| Formula | Functional | Valence offset (film less substrate) [eV] | Conduction offset (film less substrate) [eV] | experiment |
|---|---|---|---|---|
| orthorhombic BaSi₂O₅(100)/tetragonal Ag₄SiO₄(101) interface | r²SCAN+rVV10 with HSE06 band edges | -1.91 | 2.97 | - |
| Fd-3m Si(100) on P42/nmc HfO2(100), fit 2 | r²SCAN+rVV10 with HSE06 band edges | 3.79 | -1.40 | the interface of Si with HfO2: valence band offset = 3.04 eV (Si's edge is the higher, high-k gate stack on Si), conduction band offset = 1.5 eV (in size, film, XPS) |